{"compound": "HfTa₂NbC₄", "space_group": "Pmmm, #47", "method": "GGA-PBEsol", "theoretical density [g/cc]": 12.59, "average nearest-neighbour interatomic distance [Å]": 2.229, "length of lattice vector a [Å]": 3.168, "b-axis lattice constant [Å]": 4.471, "c-axis lattice parameter [Å]": 6.343, "average of the 6 shortest interatomic distances from the Hf site [Å]": 2.248}
{"compound": "Sn₅GeSi₃C", "space_group": "Cm, #8", "method": "r2SCAN meta-GGA", "theoretical density [g/cc]": 5.082, "average nearest-neighbour interatomic distance [Å]": 2.399, "length of lattice vector a [Å]": 21.48, "b-axis lattice constant [Å]": 4.125, "c-axis lattice parameter [Å]": 5.839, "interaxial angle β in the conventional cell [°]": 105.6}